DFT results

crystal & space group & method & result \\
\hline
NbSeI$_{3}$ & P2/c, monoclinic & r2SCAN+rVV10 & ρ 5.33 g/cc; formation energy ΔE$_{cp}$ relative to the most competing phases 5 meV per atom; atomisation energy per atom 3.40 eV atom⁻¹ \\
Mn2FeWO6 & P1 & r2SCAN+U & ρ 6.49 g/cc; formation energy ΔE$_{cp}$ relative to the most competing phases 28 meV per atom \\
BeB$_{2}$O$_{4}$ & I$\bar{4}$2d, tetragonal & r²SCAN & ρ 3.43 g/cc; atomisation energy per atom 6.52 eV atom⁻¹ \\
actinium tantalum oxide AcTaO$_{4}$ & Cmc2$_{1}$, orthorhombic & r²SCAN & ρ 9.18 g/cc; formation energy ΔE$_{cp}$ relative to the most competing phases -86 meV per atom; atomisation energy per atom 7.34 eV atom⁻¹ \\